Simulation summary

With RPBE//rev-vdW-DF2, we obtain for the reaction CH3C(O)2CHC(CH3)O* → CH3C(CH)O* + CH3C(O)O* on Ni(111) (remark: not checked against measurements) a reaction energy with each species adsorbed separately of -1.84 eV.
With r²SCAN+rVV10, we obtain for the reaction Zr* + 4 F* + 2 C2H6(g) → ZrF2(C2H5)2(g) + 2 HF(g) at the added Zr atom (originally bonded to 6 F) on β-ZrF4(100) plus one ZrF4 formula unit (1.54 nm² cell) (remark: this method missed its lab check on which materials etch) a ΔE_overall per atom removed of 7.01 eV.
With optB88-vdW on rev-vdW-DF2 geometries, we obtain for an ordered monolayer of the phosphonic acid C18H39O3P (R-PO(OH)2 → RPO3* + H2, R = octadecyl) on bare (100)-oriented TiN surface (3.74 molecules per nm², 1 per cell) (remark: this kind of calculation missed its lab check; such changes were mostly too negative; noisy by about 0.05 eV) a work-function modification Δϕ due to the coating of 0.67 eV.
Calculations on amorphous CaMgSi2O6 with one added Al atom (charge +3, Fermi level at mid-gap, mean over cells' lowest sites) with r2SCAN (remark: not checked against measurements; a learned potential made the glass) yield an insertion energy relative to bulk Al of -2.25 eV and a dissolution energy with respect to a free Al atom of -5.84 eV.
With RPBE//rev-vdW-DF2, we obtain for cyclo-C(C)CCHCHCH adsorbed on Rh(211) (remark: the same calculation in rev-vdW-DF2 missed its lab check) an E_f (vs. CH4(g), H2(g)) of 8.33 eV.
Calculations on a Ga atom (bonded to 4 O; 3.41 Å from the defect) at an O vacancy (charge +2; the missing O was bonded to 1 In, 1 Ga and 1 Zn; nearest metals In at 2.4 Å, Zn at 2.5 Å, Ga at 3.0 Å, Ga at 3.4 Å and Zn at 3.8 Å) in a-InGaZnO4 (low density, 4.75 g/cc) with LAK on r²SCAN geometries (remark: such values missed their lab check; a learned potential made the glass; includes a lasting rearrangement of the glass) yield a C_Q (e²qQ/h) of ⁷¹Ga of 27.8 MHz.
Calculations on the gas-phase formation of Ta(SiCl3)F4 and SiCl3F from TaF5 and Si2Cl6 by silylation with transition-state theory with Eckart tunneling on PBE0-D3(BJ)//ωB97X-D3(BJ) (remark: not checked against measurements) yield a log₁₀ of the rate coefficient in cm³ molecule⁻¹ s⁻¹ at 100 °C in the high-pressure limit of -33.7, a log₁₀ of the rate coefficient in cm³ molecule⁻¹ s⁻¹ at 200 °C in the high-pressure limit of -29.8, a log₁₀ of the rate coefficient in cm³ molecule⁻¹ s⁻¹ at 300 °C in the high-pressure limit of -27.3 and a log₁₀ of the rate coefficient in cm³ molecule⁻¹ s⁻¹ at 400 °C in the high-pressure limit of -25.4.
With HSE06-D3(BJ)//r²SCAN+rVV10, we obtain for the reaction O-H* + MoO2Cl2 → O-MoO2Cl* + HCl at a full inhibitor layer of ethanol (bound by EtOH + OH* → C2H5O* + H2O; 5.9 per nm²) on amorphous HfO2 film surface with an areal OH density of 6.7/nm² (1.19 nm² cell) (remark: not checked against measurements; a surface atom is drawn up, over an unknown barrier; from a constrained structure, not a true saddle; one patch of a glass that a learned potential made; the true top may be higher) an ETS relative to the separated reactants of 0.39 eV, an energy barrier with respect to the adsorbed state of 1.12 eV and a shift of the transition-state energy by the inhibitor, inhibited less uninhibited surface, each at its best site of 1.54 eV.